Crystal  Space group  System  Theory  Remark  Calculated bandgap energy [eV]  expt.
AlGa3N4  Cm  shear strain of +1.5% between the [001] and [010] directions  PBE0@PBE  -  4.55  Al0.25Ga0.75N (alloy, amorphous): optical gap = 4.1 eV (film, from transmission cutoff near 300 nm, UV-visible transmission)
RuNiAl2  P4/mmm  -1% biaxial strain in the (110) plane  LAK  -  0.00  -
InGaO3  R32  -  PBE0@PBE  -  3.62  InGaO3 (β-Ga2O3 type, C2/m): band gap = 3.3 eV (approximate)
Li2TeO3  Cmm2  -  HSE06@PBE  -  3.68  -
InGaAl2Sb4  R3m  -  PBE+D3  doubtful: the gap is so narrow that the bands may be crossed or inverted  0.04  -
Cs6OCl4  R-3c  under uniaxial strain of +2% in the [0001] direction  DFT (LDA)  -  2.10  -
rock-salt LiH  -  +2% biaxial strain parallel to (001), zero out-of-plane strain  mBJ  -  4.61  -
MnZnO3  R32  -3% equibiaxial strain in (0001)  DFT (LDA)  -  0.99  -
Si6GeC5  P31m  +2% equibiaxial strain in (0001)  HSE06@PBE  -  2.17  -
AuO2F6  P-1  +4.5% equibiaxial strain in (001)  rev-vdW-DF2  -  0.00  -
InGaAlP3  Imm2  -  DFT (PBE)  -  1.54  -
TiTaC2  P2/m  -  DFT (PBEsol)  -  0.00  -